Simulation summary

CrAlB3 (Cm), -1% biaxial strain in the (001) plane by PBEsol → a-axis length 7.238 Å, b 2.910 Å, lattice constant c 4.744 Å, volumetric mass density 4.205 g/cm3, avg. NN distance rNN 1.929 Å, minimum first-shell coordination distance d_min of Al 2.208 Å